Relaxed structures from a DFT study of interstitial O near the interface of SiO2 on Si(001)

They can include metastable forms and reference structures, such as a clean host or a free molecule. Learned potentials proposed many of the starting structures, and made any amorphous part.

A periodic cell (H6O87Si166, charge +1, net moment 1 μB), relaxed in r2SCAN:
259
Lattice="12.1738 0 0 0 12.1738 0 -0.3008 0.1299 29.8115" pbc="T T T"
O 0.965 8.319 0.018
O 5.967 6.066 0.119
Si 9.371 11.251 0.094
O 3.81 1.389 0.234
Si 2.465 8.935 0.394
Si 2.259 0.929 0.54
O 10.424 10.083 0.475
Si 4.474 5.548 0.627
Si 11.721 7.671 0.626
Si 7.124 10.568 0.617
Si 5.294 1.924 0.693
Si 11.905 3.911 0.727
Si 7.457 6.616 0.673
Si 9.554 3.281 0.889
O 9.893 0.294 1.017
Si 2.33 10.978 1.688
Si 3.521 7.336 1.839
Si 6.122 0.076 1.923
Si 7.203 8.594 1.932
Si 10.906 9.434 1.921
Si 1.113 2.443 1.958
Si 8.414 4.964 2.039
Si 12.103 5.866 1.995
Si 4.821 3.738 2.078
Si 9.666 1.389 2.213
Si 4.182 11.561 3.143
Si 5.33 8.012 3.242
Si 0.521 10.413 3.159
Si 2.922 3.141 3.318
Si 1.766 6.642 3.263
Si 9.041 9.094 3.328
Si 7.809 0.687 3.432
Si 6.645 4.285 3.413
Si 10.248 5.554 3.39
Si 11.581 1.786 3.451
Si 3.557 1.22 4.568
Si 1.133 8.554 4.554
Si 4.76 9.809 4.635
Si 10.882 3.681 4.704
Si 2.367 4.917 4.733
Si 5.998 6.182 4.65
Si 8.451 10.964 4.674
Si -0.04 12.111 4.721
Si 7.213 2.481 4.79
Si 9.657 7.348 4.763
Si 1.786 0.612 6.017
Si 5.34 1.841 6.024
Si 4.208 5.533 6.043
Si 11.526 7.977 6.022
Si 2.938 9.165 5.978
Si 6.602 10.376 6.013
Si 10.269 11.564 6.045
Si 9.069 3.078 6.081
Si 0.527 4.311 6.055
Si 7.808 6.743 6.064
Si 5.997 0.031 7.383
Si 9.68 1.235 7.4
Si 1.153 2.457 7.374
Si 4.786 3.681 7.39
Si 8.438 4.91 7.417
Si -0.067 6.143 7.398
Si 3.577 7.363 7.384
Si 7.214 8.572 7.416
Si 10.888 9.765 7.421
Si 2.368 10.975 7.388
Si 7.834 0.648 8.733
Si 11.503 1.869 8.745
Si 2.97 3.082 8.745
Si 4.178 11.591 8.75
Si 6.615 4.279 8.761
Si 10.279 5.529 8.754
Si 1.764 6.734 8.751
Si 5.397 7.951 8.774
Si 9.049 9.163 8.777
Si 0.534 10.408 8.76
Si -0.064 0.068 10.12
Si 3.576 1.256 10.108
Si 7.251 2.466 10.115
Si 10.909 3.7 10.111
Si 2.384 4.904 10.112
Si 6.002 6.103 10.13
Si 9.645 7.319 10.13
Si 1.136 8.562 10.088
Si 4.798 9.788 10.118
Si 8.45 11.018 10.109
Si 5.419 1.854 11.449
Si 2.953 9.16 11.444
Si 1.75 0.676 11.488
Si 9.081 3.108 11.473
Si 0.586 4.282 11.476
Si 4.192 5.498 11.519
Si 7.829 6.694 11.513
Si 11.485 7.941 11.456
Si 6.615 10.428 11.468
Si 10.267 11.661 11.466
Si 4.838 3.644 12.847
Si -0.011 6.119 12.795
Si 3.554 7.362 12.829
Si 7.195 8.574 12.773
Si 10.85 9.793 12.752
Si 2.344 10.981 12.777
Si 6.019 0.074 12.856
Si 9.699 1.322 12.857
Si 1.198 2.492 12.904
Si 8.461 4.874 12.91
Si 8.993 9.246 14.111
Si 0.499 10.342 14.104
Si 4.144 11.578 14.145
Si 7.847 0.779 14.204
Si 10.383 5.513 14.19
Si 1.768 6.701 14.246
Si 5.383 8.008 14.17
Si 11.514 1.949 14.253
Si 3.087 3.005 14.275
Si 6.614 4.234 14.295
Si 9.746 7.435 15.359
Si -0.099 12.171 15.435
Si 5.999 6.185 15.461
Si 1.069 8.544 15.543
Si 8.374 11.081 15.472
Si 2.574 4.894 15.557
Si 4.779 9.809 15.551
Si 3.603 1.117 15.655
Si 10.967 3.775 15.695
Si 7.188 2.431 15.801
Si 7.973 6.67 16.638
Si 1.773 0.119 16.832
Si 2.84 9.358 16.85
Si 6.424 10.976 16.814
Si 10.296 11.435 16.762
Si 0.768 4.41 16.95
Si 11.249 8.444 16.891
Si 5.544 1.091 17.045
Si 8.928 3.63 16.987
Si 4.352 5.579 17.013
O 8.31 5.152 17.085
O 10.769 9.945 17.263
O 2.325 10.828 17.328
O 0.788 5.92 17.584
H 4.853 4.338 17.674
O 7.865 7.785 17.803
H 10.057 0.131 17.94
O 1.103 3.368 18.142
O 1.234 0.777 18.21
O 3.109 8.421 18.169
O 6.825 10.224 18.219
O 11.333 7.739 18.338
O 9.158 3.226 18.517
O 10.822 5.061 18.496
Si 4.177 7.288 18.673
Si 11.854 6.26 18.753
Si 7.04 8.728 18.823
O 5.579 8.05 18.953
Si 1.553 2.117 19.057
O 3.164 2.188 19.243
Si 4.57 1.351 19.256
Si 9.659 4.386 19.667
O 4.286 12.016 19.816
O 9.443 6.012 19.948
O 3.752 6.682 20.131
O 0.404 6.306 20.172
O 7.858 8.855 20.19
O 5.545 2.156 20.25
O 0.729 2.034 20.433
O 10.794 3.6 20.543
O 8.288 4.159 20.629
H 2.123 10.927 20.569
O 6.08 5.635 20.818
O 10.505 0.997 21.071
O 7.876 1.418 21.107
H 2.446 7.856 21.094
O 8.753 11.161 21.121
Si 3.431 11.351 21.061
Si 11.472 2.313 21.164
Si 4.736 6.309 21.403
Si 8.149 9.72 21.531
Si 9.074 0.483 21.631
Si 6.462 2.003 21.582
Si 7.218 4.78 21.609
Si 0.537 6.909 21.66
O 1.749 7.976 21.746
O 4.224 10.079 21.67
O 11.362 7.667 22.085
O 3.256 0.3 22.22
O 5.095 7.677 22.178
O 6.537 3.456 22.293
O 3.997 5.222 22.341
O 6.74 9.816 22.311
O 9.218 9.049 22.513
O 5.766 0.983 22.645
O 0.768 5.637 22.639
Si 5.257 9.238 22.572
O 11.752 2.631 22.734
O 7.734 5.762 22.802
Si 4.252 1.087 23.22
O 3.824 2.641 23.194
O 9.979 4.571 23.236
Si 10.396 8.231 23.224
O 9.023 0.561 23.253
Si 3.866 4.196 23.59
Si 10.998 3.498 23.871
Si 8.945 5.638 23.86
O 9.707 7.041 24.09
Si 1.067 5.286 24.177
O 4.987 9.395 24.174
O 2.461 4.509 24.315
O 11.272 9.14 24.254
O 11.257 0.205 24.491
Si 9.822 0.937 24.589
O 4.19 0.409 24.697
O 5.029 4.461 24.699
O 10.097 2.514 24.787
O -0.081 4.295 24.759
O 1.111 6.655 25.027
O 1.653 11.961 25
O 4.797 7.015 25.127
O 8.403 5.115 25.289
Si 5.422 8.473 25.434
O 7.047 8.464 25.612
Si 0.177 12.135 25.636
Si 3.045 12.25 25.782
O 9.003 0.442 25.877
Si 4.936 5.584 25.857
Si 11.156 9.362 25.856
O 9.564 9.41 26.125
O 11.894 10.734 26.348
Si 1.091 7.359 26.473
O 2.233 8.507 26.508
O 0.276 1.303 26.591
Si 8.047 9.244 26.623
Si 7.741 5.055 26.741
O 11.839 8.116 26.662
O 2.879 1.375 26.751
O 3.672 5.237 26.79
O 6.266 5.712 26.761
O 7.428 10.729 26.839
O 3.284 10.991 26.767
O 4.799 8.95 26.86
O 7.461 3.526 27.18
Si 3.309 9.453 27.245
Si 8.252 12.079 27.172
Si 1.526 1.921 27.457
O 1.728 3.539 27.633
O 1.366 6.197 27.596
O 7.247 1.006 27.788
Si 2.457 4.997 27.807
O 8.711 5.843 27.79
O 8.142 8.454 28.037
O 9.319 11.729 28.346
Si 7.276 2.499 28.396
Si 8.723 7.136 28.787
O 3.028 9.344 28.848
O 1.25 1.216 28.902
H -0.157 4.283 29.135
O 5.885 2.617 29.246
H 6.018 10.479 29.199
O 3.133 5.151 29.288
O 10.253 7.407 29.334
O 8.546 2.78 29.359

A periodic cell (H6O87Si166), relaxed in r2SCAN:
259
Lattice="12.1738 0 0 0 12.1738 0 -0.3008 0.1299 29.8115" pbc="T T T"
O 0.959 8.333 0.011
O 5.968 6.073 0.115
Si 9.345 11.249 0.133
O 3.803 1.391 0.226
Si 2.455 8.954 0.415
O 10.399 10.081 0.489
Si 2.253 0.925 0.554
Si 11.72 7.679 0.639
Si 7.099 10.569 0.641
Si 5.282 1.925 0.707
Si 11.894 3.908 0.74
Si 4.481 5.554 0.65
Si 7.456 6.617 0.686
Si 9.548 3.281 0.905
O 9.87 0.294 1.045
Si 2.31 10.984 1.693
Si 3.506 7.34 1.832
Si 6.1 0.083 1.936
Si 7.19 8.591 1.942
Si 10.894 9.43 1.934
Si 1.101 2.435 1.959
Si 8.401 4.963 2.047
Si 12.088 5.869 1.99
Si 4.81 3.738 2.081
Si 9.647 1.397 2.237
Si 5.309 8.012 3.249
Si 0.497 10.422 3.173
Si 4.158 11.565 3.158
Si 2.902 3.146 3.324
Si 1.748 6.645 3.266
Si 9.023 9.098 3.342
Si 7.786 0.695 3.449
Si 6.627 4.287 3.422
Si 10.233 5.56 3.395
Si 11.566 1.79 3.464
Si 1.104 8.553 4.55
Si 3.523 1.225 4.572
Si 5.97 6.181 4.65
Si 4.732 9.807 4.638
Si 10.855 3.685 4.705
Si 2.341 4.922 4.73
Si 8.421 10.966 4.681
Si 12.104 12.113 4.734
Si 7.182 2.486 4.803
Si 9.63 7.347 4.769
Si 1.756 0.615 6.028
Si 5.305 1.841 6.031
Si 4.175 5.536 6.046
Si 11.499 7.978 6.027
Si 2.906 9.162 5.98
Si 6.571 10.373 6.021
Si 9.041 3.08 6.091
Si 0.497 4.314 6.058
Si 7.775 6.738 6.065
Si 10.238 11.563 6.059
Si 9.643 1.236 7.409
Si 1.114 2.461 7.378
Si 4.743 3.684 7.389
Si 8.399 4.91 7.425
Si 12.071 6.144 7.401
Si 3.538 7.359 7.386
Si 7.174 8.558 7.414
Si 10.852 9.76 7.428
Si 2.33 10.97 7.389
Si 5.955 12.199 7.387
Si 7.79 0.644 8.738
Si 11.466 1.866 8.757
Si 2.924 3.087 8.75
Si 6.562 4.283 8.763
Si 10.239 5.531 8.761
Si 1.722 6.736 8.756
Si 5.356 7.946 8.776
Si 9.011 9.137 8.774
Si 0.502 10.402 8.768
Si 4.141 11.579 8.758
Si 12.067 0.06 10.129
Si 3.524 1.252 10.101
Si 7.189 2.467 10.113
Si 10.867 3.704 10.118
Si 2.335 4.909 10.121
Si 5.949 6.102 10.142
Si 1.09 8.556 10.103
Si 4.747 9.77 10.129
Si 8.393 10.988 10.088
Si 9.606 7.309 10.156
Si 10.213 11.603 11.436
Si 1.712 0.675 11.501
Si 5.351 1.855 11.454
Si 9.018 3.112 11.457
Si 0.534 4.293 11.49
Si 4.127 5.513 11.528
Si 7.773 6.686 11.524
Si 11.453 7.93 11.477
Si 2.908 9.148 11.458
Si 6.576 10.402 11.464
Si 9.601 1.27 12.768
Si 4.757 3.653 12.85
Si -0.054 6.115 12.843
Si 7.145 8.562 12.802
Si 10.8 9.77 12.782
Si 2.29 10.971 12.787
Si 5.953 12.227 12.83
Si 1.14 2.499 12.912
Si 8.403 4.862 12.927
Si 3.487 7.36 12.873
Si 11.401 1.857 14.14
Si 8.956 9.198 14.129
Si 0.459 10.341 14.118
Si 4.104 11.562 14.14
Si 7.778 0.758 14.161
Si 10.319 5.52 14.196
Si 5.323 8.009 14.181
Si 3.016 3.036 14.312
Si 6.523 4.239 14.284
Si 1.71 6.724 14.305
Si 8.338 11.076 15.427
Si -0.156 12.175 15.433
Si 10.695 3.605 15.546
Si 5.977 6.204 15.485
Si 9.695 7.409 15.455
Si 3.554 1.113 15.628
Si 2.563 4.94 15.638
Si 1.024 8.585 15.611
Si 4.722 9.806 15.585
Si 7.043 2.385 15.754
O 11.893 3.598 16.682
Si 7.92 6.607 16.671
Si 10.229 11.451 16.738
Si 1.722 0.198 16.81
Si 6.426 10.924 16.775
Si 8.743 3.545 16.888
Si 11.209 8.479 16.91
Si 2.777 9.442 16.89
Si 5.494 1.013 17.002
Si 4.345 5.653 17.043
Si 1.009 4.4 17.234
O 8.214 5.076 17.173
O 10.677 9.97 17.282
O 2.254 10.92 17.388
O 0.556 5.881 17.706
H 4.814 4.434 17.771
H 9.974 0.165 17.903
O 7.808 7.631 17.934
O 1.23 1.022 18.126
O 3.041 8.508 18.23
O 6.911 10.184 18.174
O 9.189 3.095 18.401
O 11.283 7.844 18.413
O 1.52 3.612 18.558
Si 4.127 7.377 18.692
Si 7.024 8.709 18.837
O 10.444 5.408 18.937
Si 11.73 6.373 18.876
O 5.517 8.156 19.01
Si 1.718 2.136 19.184
Si 4.736 1.218 19.265
O 3.299 1.962 19.448
Si 9.699 4.118 19.562
O 4.555 11.88 19.877
O 5.766 2.061 20.186
O 0.383 6.392 20.239
O 3.724 6.752 20.162
O 7.843 8.83 20.222
O 10.781 3.337 20.439
O 8.464 4.662 20.434
O 0.84 1.943 20.528
H 2.218 11.085 20.518
O 6.094 5.726 20.765
O 8.111 1.518 21.15
O 8.717 11.155 21.13
Si 3.548 11.347 21.063
O 10.658 0.821 21.202
Si 11.567 2.172 21.208
H 2.396 8.029 21.21
Si 4.731 6.347 21.39
Si 6.638 2.038 21.546
Si 7.307 4.948 21.502
Si 8.104 9.719 21.549
Si 9.163 0.421 21.693
Si 0.508 6.981 21.727
O 4.134 9.991 21.721
O 1.69 8.071 21.862
O 6.76 3.547 22.11
O 11.282 7.685 22.098
O 3.458 0.311 22.213
O 5.117 7.658 22.244
O 4.028 5.217 22.304
O 6.683 9.861 22.296
O 9.148 9.058 22.572
Si 5.233 9.227 22.614
O 5.939 1.107 22.686
O 11.772 2.685 22.727
O 0.74 5.695 22.679
O 7.793 5.871 22.745
Si 4.4 1.134 23.229
O 3.92 2.671 23.168
O 9.969 4.598 23.225
O 9.048 0.464 23.308
Si 10.355 8.265 23.268
Si 3.882 4.221 23.572
Si 10.991 3.524 23.867
Si 8.94 5.67 23.87
O 9.713 7.059 24.149
Si 1.072 5.299 24.199
O 5.001 9.42 24.213
O 2.452 4.487 24.262
O 11.264 9.176 24.257
O 11.324 0.25 24.477
Si 9.864 0.923 24.614
O 4.279 0.464 24.708
O 10.079 2.519 24.742
O 5.035 4.51 24.681
O -0.094 4.317 24.767
O 1.722 11.999 24.98
O 1.16 6.652 25.063
O 4.801 7.05 25.146
O 8.345 5.117 25.259
Si 5.442 8.497 25.474
O 7.069 8.482 25.628
Si 0.244 12.163 25.622
Si 3.112 0.112 25.777
O 9.091 0.446 25.927
Si 4.928 5.613 25.863
Si 11.182 9.392 25.869
O 9.593 9.435 26.151
O -0.229 10.762 26.324
Si 1.126 7.38 26.502
O 2.268 8.528 26.517
O 0.327 1.327 26.572
Si 8.069 9.269 26.645
Si 7.729 5.079 26.746
O 11.872 8.142 26.653
O 3.333 11.011 26.744
O 2.924 1.401 26.752
O 3.648 5.248 26.759
O 6.252 5.732 26.771
O 7.449 10.757 26.819
O 4.825 8.968 26.901
O 7.457 3.555 27.194
Si 8.273 12.098 27.196
Si 3.332 9.484 27.27
Si 1.565 1.932 27.47
O 1.742 3.553 27.63
O 1.38 6.22 27.625
O 7.255 1.038 27.753
Si 2.467 5.009 27.825
O 8.715 5.891 27.751
O 8.148 8.484 28.055
Si 7.272 2.515 28.408
O 9.306 11.735 28.384
Si 8.726 7.155 28.801
O 1.266 1.211 28.894
O 3.016 9.391 28.858
H -0.181 4.276 29.142
O 5.879 2.612 29.247
H 6.015 10.487 29.207
O 3.165 5.15 29.281
O 10.259 7.422 29.326
O 8.547 2.784 29.36

A periodic cell (H6O87Si166, charge -2), relaxed in r2SCAN:
259
Lattice="12.1738 0 0 0 12.1738 0 -0.3008 0.1299 29.8115" pbc="T T T"
O 0.959 8.329 0.005
O 5.965 6.072 0.105
Si 9.355 11.253 0.116
O 3.812 1.393 0.215
Si 2.458 8.948 0.403
Si 2.262 0.925 0.546
O 10.414 10.091 0.481
Si 4.475 5.552 0.638
Si 11.72 7.678 0.634
Si 7.111 10.569 0.633
Si 5.293 1.928 0.695
Si 11.904 3.913 0.734
Si 7.455 6.614 0.673
Si 9.556 3.286 0.897
O 9.874 0.305 1.021
Si 2.321 10.983 1.683
Si 3.511 7.341 1.826
Si 6.112 0.086 1.926
Si 7.199 8.589 1.933
Si 10.902 9.435 1.927
Si 1.113 2.438 1.951
Si 8.408 4.968 2.04
Si 12.095 5.872 1.987
Si 4.819 3.74 2.071
Si 9.657 1.4 2.225
Si 5.319 8.015 3.243
Si 0.509 10.424 3.167
Si 4.169 11.568 3.151
Si 2.914 3.148 3.319
Si 1.757 6.649 3.265
Si 9.033 9.1 3.335
Si 7.799 0.697 3.44
Si 6.636 4.291 3.416
Si 10.24 5.562 3.392
Si 11.576 1.792 3.454
Si 1.115 8.558 4.549
Si 3.537 1.229 4.568
Si 5.984 6.187 4.649
Si 4.744 9.811 4.633
Si 10.868 3.687 4.702
Si 2.357 4.926 4.728
Si 8.433 10.969 4.675
Si 12.117 12.118 4.727
Si 7.196 2.49 4.795
Si 9.643 7.351 4.766
Si 1.769 0.622 6.024
Si 5.322 1.846 6.028
Si 4.191 5.541 6.048
Si 11.511 7.982 6.028
Si 2.92 9.169 5.979
Si 6.584 10.379 6.018
Si 9.054 3.084 6.088
Si 0.512 4.319 6.055
Si 7.79 6.746 6.067
Si 10.251 11.568 6.054
Si 5.974 0.032 7.386
Si 9.657 1.24 7.408
Si 1.132 2.468 7.378
Si 4.764 3.688 7.392
Si 8.416 4.915 7.424
Si 12.089 6.148 7.402
Si 3.553 7.367 7.387
Si 7.19 8.571 7.418
Si 10.866 9.769 7.428
Si 2.345 10.98 7.389
Si 7.807 0.652 8.745
Si 11.481 1.875 8.753
Si 2.944 3.093 8.754
Si 6.585 4.286 8.77
Si 10.256 5.537 8.762
Si 1.74 6.74 8.761
Si 5.371 7.955 8.779
Si 9.026 9.159 8.78
Si 0.517 10.411 8.767
Si 4.159 11.591 8.756
Si -0.087 0.073 10.127
Si 3.549 1.26 10.109
Si 7.212 2.471 10.128
Si 10.882 3.708 10.122
Si 2.357 4.912 10.127
Si 5.963 6.109 10.144
Si 9.619 7.323 10.146
Si 1.11 8.567 10.105
Si 4.766 9.787 10.127
Si 8.419 11.011 10.113
Si 1.73 0.681 11.499
Si 5.371 1.872 11.472
Si 9.04 3.118 11.479
Si 0.551 4.295 11.491
Si 4.151 5.512 11.541
Si 7.792 6.695 11.515
Si 11.463 7.944 11.467
Si 2.934 9.156 11.46
Si 6.588 10.42 11.476
Si 10.244 11.648 11.465
Si 9.666 1.315 12.838
Si -0.047 6.127 12.823
Si 7.161 8.568 12.795
Si 10.828 9.793 12.775
Si 2.311 10.979 12.787
Si 5.983 0.075 12.853
Si 1.176 2.501 12.914
Si 4.769 3.657 12.887
Si 8.42 4.882 12.927
Si 3.501 7.364 12.875
Si 8.974 9.224 14.106
Si 0.49 10.327 14.126
Si 4.118 11.585 14.15
Si 7.818 0.778 14.194
Si 11.476 1.937 14.226
Si 10.338 5.51 14.181
Si 5.352 7.987 14.182
Si 3 3.085 14.341
Si 6.556 4.245 14.3
Si 1.721 6.697 14.28
Si 9.714 7.425 15.388
Si -0.123 12.175 15.425
Si 5.943 6.175 15.524
Si 8.358 11.076 15.45
Si 3.559 1.142 15.638
Si 1.024 8.534 15.6
Si 4.745 9.803 15.557
Si 10.94 3.748 15.65
Si 2.321 4.902 15.698
Si 7.152 2.431 15.791
Si 7.944 6.641 16.623
Si 10.279 11.413 16.74
Si 1.747 0.145 16.821
Si 2.803 9.379 16.847
Si 6.415 10.949 16.779
Si 8.917 3.604 16.915
Si 11.223 8.404 16.922
Si 5.519 1.066 16.999
Si 4.214 5.592 16.996
O 8.364 5.145 17.118
Si 0.474 4.462 17.261
O 10.737 9.932 17.252
O 2.301 10.86 17.332
O 0.594 6.081 17.585
H 4.73 4.384 17.713
O 7.841 7.722 17.837
H 10.028 0.118 17.913
O 1.445 3.416 18.121
O 1.232 0.823 18.206
O 3.087 8.489 18.203
O 6.836 10.202 18.192
O 9.224 3.187 18.443
O 11.169 7.736 18.377
O 11.381 4.506 18.458
Si 4.126 7.311 18.652
Si 7.013 8.704 18.8
Si 11.579 6.197 18.886
O 5.541 8.062 18.956
Si 1.639 2.137 19.058
Si 4.661 1.286 19.24
O 3.229 2.047 19.388
Si 9.779 4.298 19.586
O 10.086 5.915 19.65
O 4.46 11.941 19.837
O 0.461 6.351 20.144
O 3.728 6.731 20.144
O 5.677 2.098 20.203
O 7.814 8.836 20.193
O 0.751 2.079 20.414
O 8.305 4.405 20.385
H 2.193 11.003 20.537
O 10.629 3.423 20.661
O 6.07 5.694 20.785
Si 3.518 11.352 21.041
O 8.027 1.467 21.126
H 2.415 7.926 21.109
O 8.734 11.142 21.127
O 10.631 0.851 21.166
Si 11.515 2.235 21.193
Si 4.722 6.338 21.381
Si 6.581 2.033 21.539
Si 7.283 4.865 21.477
Si 8.132 9.695 21.52
Si 0.549 6.899 21.629
Si 9.143 0.435 21.653
O 4.206 10.044 21.7
O 1.775 7.945 21.829
O 11.372 7.662 22.078
O 3.378 0.308 22.203
O 6.671 3.514 22.18
O 5.102 7.662 22.228
O 4.007 5.224 22.316
O 6.738 9.813 22.333
O 9.206 9.022 22.504
O 0.744 5.627 22.637
Si 5.259 9.225 22.593
O 5.881 1.06 22.657
O 7.81 5.806 22.711
O 11.816 2.607 22.756
Si 4.352 1.114 23.201
O 3.884 2.656 23.18
O 9.999 4.551 23.24
Si 10.402 8.221 23.205
O 9.042 0.495 23.279
Si 3.883 4.212 23.564
Si 8.962 5.636 23.823
Si 11.03 3.484 23.863
O 9.735 7.03 24.094
Si 1.077 5.281 24.16
O 11.263 9.149 24.238
O 4.998 9.409 24.198
O 2.472 4.498 24.29
O 11.298 0.197 24.48
Si 9.857 0.916 24.59
O 4.25 0.435 24.685
O 5.043 4.486 24.678
O 10.119 2.496 24.771
O -0.064 4.29 24.767
O 1.144 6.646 25.021
O 1.699 11.97 24.973
O 4.797 7.032 25.143
O 8.365 5.123 25.241
Si 5.434 8.483 25.452
O 7.06 8.47 25.624
Si 0.223 12.128 25.616
Si 11.174 9.36 25.84
Si 3.093 12.261 25.756
O 9.062 0.434 25.899
Si 4.938 5.591 25.85
O 9.586 9.417 26.139
O -0.236 10.724 26.324
Si 1.114 7.355 26.462
O 2.255 8.508 26.502
O 0.315 1.292 26.575
O 11.86 8.112 26.637
Si 8.064 9.255 26.63
O 2.912 1.377 26.736
Si 7.746 5.072 26.716
O 3.315 10.993 26.734
O 3.675 5.225 26.773
O 6.266 5.718 26.757
O 7.445 10.744 26.822
O 4.815 8.954 26.883
O 7.476 3.546 27.176
Si 3.32 9.463 27.249
Si 8.271 12.089 27.178
Si 1.557 1.91 27.455
O 1.745 3.531 27.625
O 1.38 6.194 27.587
O 8.721 5.879 27.743
O 7.261 1.03 27.757
Si 2.469 4.992 27.807
O 8.146 8.473 28.045
Si 7.283 2.515 28.393
O 9.313 11.731 28.365
Si 8.725 7.144 28.786
O 3.013 9.373 28.842
O 1.27 1.2 28.889
H -0.172 4.285 29.137
O 5.888 2.616 29.234
H 6.023 10.488 29.2
O 3.147 5.149 29.278
O 10.255 7.418 29.325
O 8.553 2.79 29.352
